First-principles data

[r²SCAN on HSE06 geometries] wurtzite GaN, Mn_Ga–Zn_Ga complex, charge +1, spin 1, about Cs symmetry, nucleus: Ga with 4 N at 1.93 to 2.02 Å, 3.2 Å from the atom with the most spin, mean of 2 alike (remark: the isotropic part lacks core polarization; in a test radical the isotropic part was over 25% off the all-electron value): isotropic hyperfine parameter a(⁶⁹Ga) = 27.1 MHz, anisotropic part (A∥ − a_iso)/2 of the ⁶⁹Ga hyperfine interaction = 2.15 MHz
[DFT-HSE06] β-Ga2O3, S_O center, charge +3, spin 1/2, on the O site with 3 Ga at a mean 1.91 Å, about C1 symmetry, nucleus: Ga with 5 O at 1.89 to 2.03 Å and 1 S at 2.51 Å, 2.51 Å from the atom with the most spin (remark: this charge is never the stable one; the isotropic part lacks core polarization): isotropic hyperfine parameter a(⁶⁹Ga) = -44.6 MHz, anisotropic part (A∥ − a_iso)/2 of the ⁶⁹Ga hyperfine interaction = 4.39 MHz
[DD-PBE0 on HSE06 geometries] zinc-blende GaAs (space group F-43m), Ir on Ga's site, charge 0, spin 1, about Cs symmetry, nucleus: Ga with 4 As at 2.45 Å, 4.05 Å from the atom with the most spin, mean of 2 alike (remark: the ground state is unsure; the isotropic part lacks core polarization): isotropic hyperfine parameter a(⁶⁹Ga) = 48.5 MHz, anisotropic part (A∥ − a_iso)/2 of the ⁶⁹Ga hyperfine interaction = 3.34 MHz